Calculated properties

At the hybrid DFT (HSE06) level, cesium hexaiodohafnate (Cs2HfI6) (Fm-3m) shows an E_form of -1.5 eV per atom.
At the r2SCAN+SOC level, BeAg2SiS4 (I-4) shows an E_form of -0.7 eV per atom.
At the SevenNet-0+D3(BJ) (machine-learned potential) level, K2CaSnGeS4 (Cm) shows an E_form of -1.2 eV per atom.
At the r2SCAN+D3(BJ) level, CuCN (P6mm) shows an E_form of 0.3 eV per atom. Measurements on CuCN (phase not stated) find a formation enthalpy of 96.2 kJ/mol (298 K).
According to HSE06+D3(BJ), Zr2SnSe6 (P-3m1) has an E_form of -1.2 eV per atom.
According to DFT (PBEsol), Nb2Co3NiSi4 (C222) has an E_form of -0.6 eV per atom.
According to DFT (r2SCAN), Au2Ge2BiSb (Pm) has an E_form of 0.1 eV per atom.
According to PET-OMAD-S (machine-learned potential), ScRhH6 (R-3m) has an E_form of -0.3 eV per atom.